DFT (r2SCAN) gives NdCuW₂O₈(1̄11) in P1̄ (outermost layer O, subsurface O and O, from the bulk band edges) (remark: 4f levels left out) an ionization potential of 5.33 eV.

DFT (r2SCAN) gives HfNb₈(113̄) in C2/m (outermost layer HfNb₈, subsurface HfNb₈) a tensile surface stress averaged over directions of 2.3 N/m.

r2SCAN+rVV10 gives Sn₅TeSe₄(010) in C2/m (outermost layer Sn₅TeSe₄, subsurface Sn₅TeSe₄) an outer atoms move out from slab middle (Te) of 0.13 Å and an outer atoms move out from slab middle (Se) of -0.18 Å.

DFT (r2SCAN) gives the (100) surface of SnF4 in I41/amd (ending in F over SnF2) a filled surface states above valence top of 0.45 eV and a tensile surface stress averaged over directions of -1.1 N/m.

DFT (r2SCAN) gives Ti₂Mn₂CoIrSi₂(100) in P4̄m2 (outermost layer TiMnCoSi, subsurface TiMnIrSi and, on the other side, outermost layer TiMnIrSi, subsurface TiMnCoSi) a mean surface energy of 2.70 J/m² and a mean tensile surface stress averaged over directions of 3.7 N/m.

hybrid DFT (HSE06) gives Cd₃BeS₄(110) in I4̄2m (outermost layer CdBeS₂, subsurface S, from the bulk band edges) an ionization potential of 6.80 eV.

hybrid DFT (HSE06) gives bismuth-site tin (Sn_Bi) in BiF₅ in I4/m a transition level above valence band (+1/0) of 1.81 eV, a transition level below conduction band (+1/0) of 2.30 eV, a transition level above valence band (0/-1) of 1.98 eV and a transition level below conduction band (0/-1) of 2.14 eV.

DFT (r2SCAN) gives SrYBS₄(001) in P2₁/m (outermost layer Sr, subsurface S) a surface energy of 0.52 J/m².